Calculated properties

Q: What does RPBE//rev-vdW-DF2 give for cyclo[CCH2CH2CHCCH2CHCH]* → cyclo[CCH2CHCHCCH2CHCH]* + H* on Rh(100) (remark: not checked against measurements)?
A: The reaction energy (each species adsorbed separately) is 0.00 eV.